Computed values

compound & case & functional & remark & isotropic ⁸⁹Y hyperfine coupling a [MHz] & axial ⁸⁹Y hyperfine coupling b (A∥ = a + 2b) [MHz] \\
\hline
C-type yttria & silicon-vacancy pair ($\mathrm{Si_{Y}}$–$\mathrm{v_{Y}}$), charge -1, spin 1/2, on the Y site with 6 O at a mean 2.28 Å and the Y site with 6 O at a mean 2.28 Å, about C1 symmetry, nucleus: Y with 6 O at 2.24 to 2.35 Å, 5.32 Å from the atom with the most spin & r2SCAN on HSE06 geometries & this charge is never the stable one; the isotropic part lacks core polarization & -0.89 & -0.25 \\